Simulation summary

Task: estimate the rev-vdW-DF2 result for the surface reaction TiF4* + AlCl3* → AlCl3F* + TiF3* on the Al-terminated γ-TiAl(110) surface.
Answer: d(Ti–F) at the transition state for the bond being cleaved 2.91 Å, d_TS(F-Al), forming bond 2.06 Å, magnitude of the TS imaginary frequency with the slab atoms held fixed 79 cm^-1, q_ads(TS), net Bader charge -3.40 e and ZPE(TS) − ZPE(reactant state) -0.02 eV

Task: estimate the rev-vdW-DF2 result for the reaction Ti(HF)NF2* → TiNF2* + HF* on N/Ti-terminated TiN(100) (remark: freeing the products takes more than this barrier; a reactant or product has no intact minimum).
Answer: d(Ti–F) at the transition state for the bond being cleaved 3.69 Å, magnitude of the TS imaginary frequency with the slab atoms held fixed 30 cm^-1, q_ads(TS), net Bader charge -0.88 e and ZPE(TS) − ZPE(reactant state) 0.00 eV

Task: estimate the rev-vdW-DF2 result for *Al(C2H5)2 + *TiF4 → *Al(C2H5)2F + *TiF3 on Al-terminated Al3Ti(110) (remark: further bonds break past the saddle).
Answer: d(Ti–F) at the transition state for the bond being cleaved 3.21 Å, d_TS(Al-F), forming bond 1.93 Å, magnitude of the TS imaginary frequency with the slab atoms held fixed 20 cm^-1, q_ads(TS), net Bader charge -2.08 e and ZPE(TS) − ZPE(reactant state) -0.03 eV

Q: What does rev-vdW-DF2 give for the reaction TiF* + H* → Ti* + HF* on Si-terminated C54-TiSi2(111) (remark: the saddle is only one stage's, and another may be higher; DFT didn't follow the whole path; the saddle is mainly another motion than the bond's breaking)?
A: The d(Ti–F) at the transition state for the bond being cleaved is 4.71 Å, the d_TS(F-H), forming bond is 0.94 Å, the magnitude of the TS imaginary frequency with the slab atoms held fixed is 172 cm^-1, the q_ads(TS), net Bader charge is 0.91 e and the ZPE(TS) − ZPE(reactant state) is 0.03 eV.